crystal; case; theory; remark; result
Ru/o-Hf0.5Zr0.5O2/Ru stack in short circuit ((111)-oriented Pca2_1 film, (0001)-oriented metal); 6 cation planes thick, ordered alloy, hcp Ru strained to fit the film, abrupt single-domain model, polarization counted from cubic fluorite, with 1 O added for each outermost cation at its top interface, polarized away from the top interface, at the interface that the polarization points away from; r2SCAN+rVV10; "not checked against measurements; the film reconstructed here"; "distance from the film's outermost cations to the electrode's first plane 3.58 Å; buckling of the electrode's first plane 0.16 Å; Bader charge of the nearer half of the electrode 7.83 e/nm²; mean Bader charge of the film's outermost O -1.06 e; greatest height of the film's O beyond its outermost cations 2.40 Å"
dissociation of gaseous HfCl(OH)3 into HfCl(OH)2 and OH; -; PBE0-D3(BJ)//ωB97X-D3(BJ); not checked against measurements; bond dissociation energy at 0 K 5.53 eV
sublimation Al(tmeda)H3(s) → Al(tmeda)H3(g); chain structure, space group P21/c, 4 formula units per primitive cell; rev-vdW-DF2; "this method missed its lab check on differences between like compounds; probably too high, as the crystal has no thermal expansion or disorder"; sublimation entropy at 298 K and 1 bar 223 J/(mol K)
hydroxylated α-Al2O3(0001) surface with 15.3 bridging OH groups per nm²; "band of the bend of OH bonded to two Al and Hf (mixed with the bend of OH bonded to two Al; the 2nd highest in wavenumber of 3 such; 2 modes per cell) at the reacting site after the step O-H* + Hf(OMe)4 → O-Hf(OMe)3* + MeOH, 1.4 nm² cell"; DFT-PBEsol; "such values missed their lab check in r2SCAN+rVV10; the product may have lower forms"; harmonic wavenumber (intensity-weighted mean) 889 cm-1
amorphous In2O3; "In atom (bonded to 5 O; 3.71 Å from the defect) at an O vacancy (charge +2; the missing O was bonded to 3 In; nearest metals In at 2.5 Å, In at 2.7 Å, In at 2.8 Å, In at 2.9 Å and In at 3.6 Å)"; DFT-r2SCAN; "not checked against measurements; a learned potential made the glass; without the cell's charged background, about 0.2 eV higher per unit of positive charge; with the core hole its sign may differ"; "initial-state In 1s binding-energy shift (relative to its element's mean in the defect-free film) 0.05 eV; initial-state In 1s binding-energy shift (relative to the same atom without the defect) 0.00 eV"
baddeleyite-type hafnium(IV) oxide; complex of an aluminum-on-hafnium substitution and a fluorine-on-oxygen substitution, charge +1, spin 1/2, on the O site with 3 Hf at a mean 2.08 Å, about C1 symmetry, nucleus: Hf with 7 O at 2.04 to 2.21 Å, 2.21 Å from the atom with the most spin; DD-PBE0 on HSE06 geometries; a lower, rearranged state exists; net spin on the atom (in its Voronoi cell) -0.009 electrons
amorphous In-Ga-Zn oxide (In:Ga:Zn = 2:1:1); H on metal at an O vacancy holding one H (charge +1); HSE06 on r2SCAN geometries; "such values missed their lab check, which had only other elements; a learned potential made the glass; some sites include a lasting rearrangement of the glass"; "size of the quadrupole coupling C_Q of ²H (mean over the 4 sites where it's bonded to 2 In and 1 Zn) 0.032 MHz; size of the quadrupole coupling C_Q of ²H (mean over the 3 sites where it's bonded to 1 In and 1 Ga) 0.064 MHz"
amorphous Si42C10O64 cell representing H-free SiOC with 9 at.% C; one CH4 molecule, at one cell's lowest site, centred 3.49 Å from the nearest atom of the undisturbed glass, closest contact H to O 2.76 Å, at rest; r2SCAN+rVV10; the glass is a bond-switching model; "Bader charge of the molecule 0.00 e; longest bond length in the molecule 1.093 Å; largest displacement of an atom of the glass 0.01 Å; strain energy of the glass 0.00 eV"
the gas-phase reaction TaCl(OiPr)4 → TaCl(OiPr)3 + OiPr; -; a collision-limit estimate on PBE0-D3(BJ); not checked against measurements; "log10 of an upper bound on the high-pressure rate constant in s⁻¹ (200 °C) -26.4; log10 of an upper bound on the high-pressure rate constant in s⁻¹ (300 °C) -18.2; log10 of an upper bound on the high-pressure rate constant in s⁻¹ (400 °C) -12.5"
TiN(001)/a-ZrO2/TiN(001) stack with 5.2 extra O atoms per nm²; model's only O atom bonded to three Zr and one Ti in the amorphous ZrO2 in a stack; PBEsol on r2SCAN geometries; "atoms' shifts narrowly missed their lab check; one small model of the interface; the shift's zero is unsure by a few tenths of an eV"; initial-state O 1s binding-energy shift (relative to the mean line 3 to 5.5 Å from the metal in the amorphous ZrO2) 0.68 eV
Nb adatom on Al/Nb-terminated D022 Al3Nb(112); ideal cut; DFT-PBEsol; "not checked against measurements; its lowest form is Nb on Al's site plus Al adatom; uses lower magnetic states in which it wasn't relaxed"; effective formation energy (against the bulk, stoichiometric crystal at 300 °C) 2.20 eV
non-crystalline InGaZnO4; "O atom (bonded to 2 In, 1 Ga and 1 Zn; 2.73 Å from the defect) at interstitial H (charge -1; as a hydroxyl; nearest metals Zn at 2.1 Å, Ga at 2.4 Å, In at 2.5 Å, Zn at 2.6 Å and Zn at 2.7 Å)"; DFT-r2SCAN; "such values missed their lab check; a learned potential made the glass; metals trap two of the electrons, and in HSE06 such forms are almost never as stable as charge +1; includes a lasting rearrangement of the glass"; "quadrupole coupling C_Q of ¹⁷O -2.98 MHz; field-gradient asymmetry η 0.34"
the gas-phase dissociation ScHEt2⁺ → ScEt2 + H⁺; -; ωB97M-V//ωB97X-D3(BJ); not checked against measurements; dissociation energy at 0 K 9.16 eV
free-standing 2H-MoTe2 monolayer with Sn at the Te site; -; DFT-HSE06; "a charge is only barely stable; such values missed their lab check"; "transition level above valence band (+1/0) 0.08 eV; transition level below conduction band (+1/0) 1.49 eV; transition level relative to the vacuum level (+1/0) -5.14 eV"
TaCl3(OH)⁻ + Cl dissociation channel of electron attachment to an isolated TaCl4(OH) molecule; -; ωB97M-V//ωB97X-D3(BJ); "not checked against measurements; far from the other functionals; spin-contaminated"; thermochemical threshold energy at 0 K 2.08 eV
the gas-phase protolysis WF6 + CH3OH → W(CH3O)F5 + HF; -; r2SCAN-D4//ωB97X-D3(BJ); the same calculation in ωB97M-V missed its lab check on activation energies; activation enthalpy at 298 K (from separated reactants, singlet path) 41.7 kJ/mol
non-crystalline SiO2 carrying 4.1 OH per nm² of surface; "O atom (in a molecule with no bond to the surface; bonded to S; accepting an H bond from O; one of 2 alike) of intact adsorbed MeSO3H, coverage 0.69 per nm²"; PBEsol ΔSCF on r2SCAN+rVV10 geometries; "its lab check passed, but had no case like this; one small patch, and a learned potential made the glass; the surface is metastable, as it has a lower form"; "core-level O 1s binding energy (from the vacuum level of the adsorbate-free surface, calibrated to one measured line) 537.84 eV; core-level O 1s binding-energy shift (relative to the substrate's own line) -0.33 eV"
gaseous AlH(NEt2); name: (diethylamido)hydridoaluminium; ωB97X-D3(BJ); -; zero-point energy 3.973 eV
the reaction IrH(PF3)4(g) + 1/2 CH3OH(g) → Ir(s) + 4 PF3(g) + 1/2 CH4(g) + 1/2 H2O(g); -; CCSD(T) with measured sublimation enthalpies; -; reaction enthalpy at 298 K 1.98 eV
clean W(110) surface; "reaction [C6H5N3]* + Mo(CO)6 → [C6H5N3]Mo(CO)5* + CO at a full inhibitor layer of benzotriazole (bound by benzotriazole → C6H5N3*; 2.0 per nm²), 1.48 nm² cell"; rev-vdW-DF2//r2SCAN+rVV10; not checked against measurements; "transition-state energy (relative to the separated reactants) 0.83 eV; activation barrier (from the adsorbed state) 1.27 eV; reaction energy (from the separated reactants to the adsorbed products) -1.86 eV; reaction energy (from the separated reactants to the separated products) 0.10 eV"
reaction Al(dmap)* → Al* + dmap* on Ni(111); dmap: 1-dimethylamino-2-propoxide; harmonic transition-state theory on r2SCAN+rVV10//rev-vdW-DF2; "the same calculation in rev-vdW-DF2 missed its lab check on barriers; DFT didn't follow the whole path"; "log10 of the forward rate constant in s⁻¹ (200 °C) -3.9; log10 of the forward rate constant in s⁻¹ (300 °C) -1.1; log10 of the forward rate constant in s⁻¹ (400 °C) 0.8; log10 of the backward rate constant in s⁻¹ (300 °C, per site at unit coverages) 7.2"
hydroxyl-terminated bixbyite Y2O3(111) with 3.1 bridging OH groups per square nanometer; "Mo atom (in ClMoO2; bonded to 2 O and Cl, and to O of the surface) of the adsorbed product of the step O-H* + MoO2Cl2 → O-MoO2Cl* + HCl, coverage 0.52 per nm²"; r2SCAN on r2SCAN+rVV10 geometries; "the product may have lower forms; less sure, as electrons probably drifted into a level that the hole pulls down"; "Bader charge of Mo (with the core hole, counting its charge) 2.23 e; adsorbate's gain of Bader electrons with the core hole (which overstates the charge transfer) 0.73"
one excess Co atom in hydrogenated a-SiN at 20 at.% H; charge 0, mean over cells' lowest sites; PBEsol on r2SCAN geometries; "not checked against measurements; the glass is a bond-switching model; the glass settled further in some cells"; "solution energy (against bulk Co) 1.67 eV; solution energy (against a free Co atom) -4.15 eV"
bare RuAl(110); "surface Al atom (bonded to 6 Ru and 4 Al, and to F and C of the adsorbate; level with the adsorbate-free surface's top heavy atom) beside reacted hexafluorobutadiene (split into 3 × F (on Al and Ru) and C4F3 (on Al and Ru)), coverage 1.00 per nm²"; r2SCAN on r2SCAN+rVV10 geometries; other products may be lower; "Bader charge of Al (ground state) 2.16 e; Bader charge of Al (with the core hole, counting its charge) 1.21 e"
the reaction SiH3OC(CH3)(CHC(CH3)(O))* → SiH2OC(CH3)(CHC(CH3)(O))* + H* on Si-terminated IrSi(011) (axes b < a < c); -; rev-vdW-DF2; "not checked against measurements; a lower, chelated state may have been missed"; reaction energy (each species adsorbed separately) -2.10 eV
gaseous MgCl; name: magnesium monochloride; binary-encounter-Bethe (BEB) theory on Hartree-Fock orbitals with an ωB97M-V threshold; not checked against measurements; "total electron-impact ionization cross section at 50 eV 6.81 Å²; total electron-impact ionization cross section at 70 eV 6.63 Å²; total electron-impact ionization cross section at 100 eV 6.03 Å²; total electron-impact ionization cross section at 200 eV 4.36 Å²; total electron-impact ionization cross section at 500 eV 2.38 Å²; total electron-impact ionization cross section at 1000 eV 1.40 Å²"
diamond cubic elemental silicon; complex of substitutional aluminum and substitutional sulfur, charge 0, spin 1/2, about Cs symmetry, nucleus: S with 2 Si at 2.30 Å and 1 Al at 2.43 Å, part of the defect, 2.76 Å from the atom with the most spin; PBEsol on HSE06 geometries; the isotropic part lacks core polarization; "isotropic ³³S hyperfine coupling a 150 MHz; axial ³³S hyperfine coupling b (A∥ = a + 2b) 1.57 MHz"
aqueous Hf(OH)3-OZr(OH)3; before any attack on the bond shown by the dash; ωB97M-V/SMD//B3LYP-D4; -; "Hf-O Wiberg bond order (bond to the leaving group) 0.92; intrinsic atomic orbital charge on the central Hf 1.86 e; intrinsic atomic orbital charge on the leaving O -0.85 e; HOMO energy -10.867 eV; LUMO energy (may be a diffuse state) 0.490 eV"
polar orthorhombic (Pca21) ZrO2 with Al on 6.25% of the cation sites and compensating vacancies on 1.56% of the O sites; (001) film at 0% biaxial strain, one quasi-random Zr30Al2O63 cell, single domain, axis 1 the long one and 3 along the polarization as counted from fluorite; DFT (LDA); not checked against measurements; piezoelectric constant d33,f of a clamped film (along its normal) -4.15 pm/V
combined attack of H3PO4(aq) and H3O⁺(aq) that cleaves the Si–N bond in silicon nitride modeled as the cluster Si(NH2)3-N(SiH3)2; 3 further explicit waters, etchant at 1 mol/L, its parts already together, associative path; PBE0-D3(BJ)/SMD//B3LYP-D4; "this method missed its lab check; the change with temperature is unreliable; probably overstates the barrier, as another protonated group would leave first; ωB97M-V's Si-N barriers are far below those from measured etch rates"; "log10 of the Eyring rate per bond in s⁻¹ (80 °C, 1 mol/L of preassociated etchant) 5.5; log10 of the Eyring rate per bond in s⁻¹ (160 °C, 1 mol/L of preassociated etchant) 6.6"
Ti(0001) with a terrace Cl coverage of 0.8 nm⁻²; etch step *Ti + *Cl → TiCl(g) (the Ti is an adatom, and takes Cl from the terrace), 1.19 nm² cell; RPBE//r2SCAN+rVV10; "not checked against measurements; its electronic state is in doubt; r2SCAN+rVV10's magnetism here may be an artefact; the open-shell product is less sure; the saddle may be that of another motion"; overall barrier (largest rise from any state to a later one, desorption included) 3.98 eV
Cu2O(100) with 5.6 bridging OH/nm² (model of native copper oxide); "reaction HfCl4 → HfCl3* + Cl* at a full inhibitor layer of acetylacetone (enol) (bound by Hacac + OH* → C5H7O2* + H2O; 2.8 per nm²), 1.43 nm² cell, gas at 10 Pa"; transition-state theory on optB88-vdW//r2SCAN+rVV10; "not checked against measurements; from a constrained structure, not a true saddle; in the adsorbed product the ligand only bridges to the surface; the product can fall back, so it assumes a further step that takes 1 s; the top may be a constrained point on the way into the layer; with estimated vibrations"; "log10 of the net rate per site in s⁻¹, ignoring competing reactions (150 °C) -4.9; log10 of the net rate per site in s⁻¹, ignoring competing reactions (250 °C) -6.3; log10 of the net rate per site in s⁻¹, ignoring competing reactions (350 °C) -7.3"